Computed values

scalar-relativistic MP2 predicts that the isolated neutral Ag–Hf diatomic system (lowest electronic state found, head-on collision, by centre-of-mass energy) (remark: not checked against measurements) has a closest-approach distance at 300 eV of 0.952 Å.

r2SCAN+rVV10//rev-vdW-DF2 predicts that the PtSi (011) surface (space group Pnma) (outer planes as cut: Si2/Pt2/Pt2/Si2 at depths of 0.0/0.9/1.2/2.1 Å, axes: 5.7 × 3.6 × 6.0 Å) (remark: not checked against measurements) has an E_surf of 1.5 J/m^2.

LAK on r2SCAN geometries predicts that an O atom (bonded to 1 In and 2 Ga at 1.83 to 2.27 Å) in amorphous In-Ga-Zn oxide (In:Ga:Zn = 1:4:1) (defect-free, quenched sample 1) (remark: such values missed their lab check; a learned potential made the glass) has a ¹⁷O QCC (C_Q) of 4.72 MHz.

rev-vdW-DF2 predicts that Mg in place of one Al atom 2.2 Å below the Al/Rh-terminated RhAl(110) surface has a Mg height above the topmost atoms of the clean surface of -2.19 Å, an off-center displacement of Mg of 0.00 Å, a shortest d(Mg–Rh) of 2.57 Å, a shortest d(Mg–Al) of 2.97 Å, an AIM atomic charge q_Mg of 1.52 e and a maximum relaxation distance of any host atom of 0.08 Å.

harmonic transition-state theory on r2SCAN+rVV10//rev-vdW-DF2 gives the dissociation of SiHN(C(CH3)(NCH3))(CH3)* into Me-amd* and SiH* on Si-terminated NiSi2(111) (Me-amd: N,N'-dimethylacetamidinate) (remark: the same calculation in rev-vdW-DF2 missed its lab check on barriers; the barrier may be too low, as DFT didn't follow the whole path) a log₁₀ of the forward rate constant kf (s⁻¹) at 200 °C of 5.4, a log₁₀ of the forward rate constant kf (s⁻¹) at 300 °C of 6.9, a log₁₀ of the forward rate constant kf (s⁻¹) at 400 °C of 7.9 and a base-10 logarithm of the per-site reverse rate constant in s⁻¹ at 300 °C and unit coverages of 7.0.

ωB97X-D3(BJ) gives gaseous WSCl4⁺ (doublet, cation of: tetrachlorosulfidotungsten) a q_Hirshfeld(W) of 0.60 e, a q_Hirshfeld(S) of 0.13 e, a minimum Hirshfeld charge on a single Cl atom of 0.05 e, a most positive stockholder (Hirshfeld) charge of any Cl atom of 0.08 e, an unpaired spin population on tungsten from Hirshfeld analysis of -0.05 and an unpaired spin population on sulfur from Hirshfeld analysis of 0.84.

scalar-relativistic r2SCAN predicts that an isolated pair of neutral Ne and Rb atoms (lowest electronic state found, spin-unrestricted) has an expectation value of S² at a separation of 3 Å of 0.75.

a collision-limit estimate on ωB97M(2)//PBE0-D3(BJ) predicts that the gas-phase reaction Ru(PhEt)(C4H6) → Ru(C4H6) + PhEt (C4H6: butadiene, PhEt: ethylbenzene) (remark: not checked against measurements; far from the other functionals) has a log10 of the upper limit to the high-pressure-limit rate constant (s⁻¹) at 200 °C of -19.4, a log10 of the upper limit to the high-pressure-limit rate constant (s⁻¹) at 300 °C of -12.6 and a log10 of the upper limit to the high-pressure-limit rate constant (s⁻¹) at 400 °C of -7.8.

r2SCAN-D4/SMD//B3LYP-D4 predicts that the breaking of the Sc-N bond in a cluster model of ScN, Sc(OH)2(H2O)-NHSc(OH)2(H2O), by HF with H3O⁺ participation in the aqueous phase (3 further explicit waters, etchant at 1 mol/L, its parts already together, a path on which the metal first binds the new group) (remark: this method missed its lab check; rough, as its top isn't a saddle; the metal has fewer neighbors than in many solids, so may react far more easily than its film; the metal may hold too few waters; ωB97M-V's barriers on metals are below measured ones; forms with a further bridge, which can be much lower, were left out) has an overall free-energy barrier ΔG‡ (25 °C, largest climb from the reactants or any earlier minimum) of 63.0 kJ mol⁻¹ and a lg(k/s⁻¹) per bond from Eyring theory at 25 °C and c(preassociated etchant) = 1 mol/L of 1.8.

ωB97X-D3(BJ) predicts that gaseous Se(NH2)⁻ (singlet, anion of: amidoselenium) has a q_Hirshfeld(Se) of -0.74 e and an amido ligand charge (Hirshfeld) of -0.26 e.

r2SCAN+rVV10 predicts that the reaction [C2H3O2]* + Hf(NMe2)4 → NMe2* + [C2H3O2]Hf(NMe2)3* (Hf(NMe2)4 = tetrakis(dimethylamido)hafnium) at a full inhibitor layer of acetic acid (bound by AcOH + OH* → C2H3O2* + H2O; 4.5 per nm²), less one molecule per cell, on hydroxylated m-ZrO2(-111), bridging OH coverage 4.5 nm⁻² (1.33 nm² cell) (remark: not checked against measurements; in the adsorbed product the ligand only bridges to the surface) has an E(adsorbed products) − E(separated reactants) of -0.65 eV.

r2SCAN+rVV10 gives a free-standing (100) film of 8 cation layers cut from anatase (I41/amd) TiO2 (2×1 cell, with 2 H2O taken up on each face per 72 Å² cell) (remark: not checked against measurements) a ⟨dM–O⟩ for surface μ_2-O of 1.84 Å, an average Bader charge of 2-fold coordinated surface O of -1.06 e, a ⟨dM–O⟩ for surface μ_3-O of 1.97 Å, an average Bader charge of 3-fold coordinated surface O of -1.22 e, an average bond length d_avg between surface OH and its 1 coordinating cation of 1.83 Å and an average Bader charge per surface OH with 1 cation neighbor of -0.54 e.